compound  symmetry  case  functional  remark  result
Ru(0001), with a full layer of H in fcc hollows  -  surface Ru atom (bonded to 3 H and 9 Ru, and to C of the adsorbate; level with the adsorbate-free surface's top heavy atom) beside intact adsorbed 3-hexyne, coverage 0.99 per nm²  r2SCAN ΔSCF on r2SCAN+rVV10 geometries  its lab check passed, but had no case like this; at best metastable, as a reacted form is lower; a bond of the surface opens  Ru 3d5/2 core-level binding energy (CLBE, Fermi-level reference, aligned to one measured peak) 279.86 eV; Ru 3d5/2 core-level shift with respect to the substrate line -0.14 eV; Ru 3d5/2 initial-state shift vs. the substrate line -0.07 eV; relaxation contribution to the Ru 3d5/2 chemical shift with respect to the substrate peak -0.07 eV
hydrogenated amorphous silicon carbonitride (a-SiCN:H, 39 at.% H, Si36N22C28H54 cell)  -  reaction Si-N + HF → Si-F + H-N of one molecule with one Si-N bond, at one 1.76 Å bond picked for a low transition state, with the attacked Si bonded to 1 H, 1 N and 2 C, and the leaving N to 3 Si at angles of 106° and 117° to the bond, with the molecule beside it, before it reacts  r2SCAN+rVV10  the glass is a bond-switching model  distance between the attacked Si and the leaving N 1.80 Å; Si(attacked)–F(molecule) distance 3.12 Å; internuclear distance r from the transferred H to the F of the attacking molecule 0.99 Å; distance between the leaving-group nitrogen and the transferring hydrogen 1.63 Å
body-centered cubic Li  -  (110) top surface, current along [1-11], single crystal with fully diffuse surfaces  r2SCAN + a Boltzmann size-effect model  not checked against measurements  square-wire resistivity at 295 K and 5 nm linewidth 32.0 μΩ-cm; square-wire resistivity at 295 K and 10 nm linewidth 21.8 μΩ-cm; square-wire resistivity at 295 K and 20 nm linewidth 16.1 μΩ-cm
Ir1 Zr1  Cmcm  averaged over orientations, single crystal with fully diffuse surfaces  PBEsol + a Boltzmann size-effect model  not checked against measurements; its bulk resistivity comes from a calculation that missed its lab check  resistivity at 295 K for a film thickness of 5 nm 45.8 μΩ-cm; resistivity at 295 K for a film thickness of 10 nm 33.8 μΩ-cm; resistivity at 295 K for a film thickness of 20 nm 27.3 μΩ-cm; resistivity at 295 K for a film thickness of 50 nm 23.2 μΩ-cm
gas-phase reaction PMe2(NiPr2) → PMe2 + NiPr2  -  -  a collision-limit estimate on PBE0-D3(BJ)  not checked against measurements  upper limit of log10 k∞ (k∞ in s⁻¹) at 200 °C -9.6; upper limit of log10 k∞ (k∞ in s⁻¹) at 300 °C -4.3; upper limit of log10 k∞ (k∞ in s⁻¹) at 400 °C -0.7
cleavage of the Si–O bond in the Hf silicate model cluster Si(OH)3-OHf(OH)3 by aqueous OH⁻  -  3 further explicit waters, etchant at 1 mol/L, an alternative to the lowest path found, associative path  LC-ωPBE-D3(BJ)/SMD//B3LYP-D4  this method missed its lab check; the metal has fewer neighbors than in many solids, so may react far more easily than its film; the metal may hold too few waters; forms with a further bridge, which can be much lower, were left out  ΔG‡(25 °C, largest rise from reactants or any earlier minimum) 76.8 kJ/mol
amorphous MoO3 surface bearing 4.1 OH groups per square nanometer, a model of the native oxide on Mo metal  -  reaction C6H6N* + H* → aniline at a full inhibitor layer of aniline (bound by aniline + OH* → C6H6N* + H2O; 2.7 per nm²), 1.46 nm² cell  transition-state theory on optB88-vdW//r2SCAN+rVV10  r2SCAN+rVV10 missed its lab check on layers' densities and losses; a structure isn't fully relaxed; from a constrained structure, not a true saddle; one patch of a glass that a learned potential made; the loss may only thin the layer; with estimated vibrations  log10 of net reaction events per site per second at 150 °C, disregarding competing reactions 5.7; log10 of net reaction events per site per second at 250 °C, disregarding competing reactions 7.2; log10 of net reaction events per site per second at 350 °C, disregarding competing reactions 8.2; log10 of net reaction events per site per second at 450 °C, disregarding competing reactions 8.9
gas-phase bond cleavage in H2NO⁻ yielding NH2 + O⁻  -  -  ωB97M-V//ωB97X-D3(BJ)  not checked against measurements  energy of dissociation at 0 K 2.53 eV
fluorine-on-oxygen substitutional defect in amorphous indium-gallium-zinc oxide (In:Ga:Zn molar ratio of 2:1:3)  -  at an O site originally bonded to In at 2.15 Å, In at 2.18 Å, In at 2.22 Å, In at 2.28 Å, Fermi level at the conduction band minimum, against ½F2 and ½O2  DD-PBE0  a learned potential made the glass; not checked against measurements; one site in one model; includes a lasting rearrangement of the glass  charged-state formation energy (q = -1) 0.69 eV
gaseous SiH2ClBr  -  name: bromochlorosilane  r2SCAN-D4//ωB97X-D3(BJ)  -  adiabatic ionization energy 10.52 eV
Al7 B1 N8  Cm  B-site Mg, an ordered alloy  HSE06  the host's gap may be too narrow; not checked against measurements  (0/−) acceptor level above the valence band 0.37 eV; (0/−) acceptor level below the conduction band 4.68 eV
interstitial Zn atom in a-SiC:H with 42% H  -  Fermi level at mid-gap  r2SCAN+rVV10 on r2SCAN geometries  not checked against measurements; the glass is a bond-switching model; no lower charge was tried  equilibrium charge state 0.00 e
YAG (Y3Al5O12)  Ia-3d  Ge on Al's site, on the 24d site with 4 O neighbours at a mean 1.77 Å  r2SCAN  this charge state isn't settled  nearest-neighbour Ge–O distance, charge state 0 1.90 Å; Ge displacement from the ideal lattice site, charge state 0 0.03 Å; nearest-neighbour Ge–O distance, charge state -1 2.00 Å; Ge displacement from the ideal lattice site, charge state -1 0.32 Å
decomposition of surface-bound CH2CHCCH2 to surface-bound CH2CCHCH and hydrogen adatom on Ir(111)  -  -  r2SCAN+rVV10//rev-vdW-DF2  not checked against measurements  ΔE_rxn (species adsorbed separately) -0.08 eV
amorphous ternary oxide containing indium and gallium in a mole ratio of 1 to 2  -  O atom (bonded to 2 In and 2 Ga at 1.95 to 2.28 Å), defect-free, quenched sample 2  LAK on r2SCAN geometries  such values missed their lab check; a learned potential made the glass  electric quadrupole coupling constant C_Q of the O-17 nucleus -1.46 MHz
CaTiO3 (perovskite, 8 f.u.) with Ca-for-Ti substitution (×1) and O vacancy (×1)  -  lowest arrangement found, stress-free, space group P1, pseudocubic axes a ≤ b ≤ c  PBEsol  not checked against measurements  a-axis lattice constant 3.833 Å; b-axis lattice constant 3.845 Å; cell length c 3.864 Å; volume per formula unit 56.92 Å³; mean interoctahedral B–X–B bond angle 151.7 °; maximum deviation of the cell angles from 90° 1.5 °